Calculated properties

In$_3$GaBP$_2$As$_3$ (C2); DFT-HSE06 (remark: doubtful: it includes the strain energy of another functional's geometry); enthalpy of mixing ΔH$_{mix}$ from the Imm2 end members In$_3$Ga$_2$P$_2$As$_3$ and In$_3$B$_2$P$_2$As$_3$: -14.01 meV per atom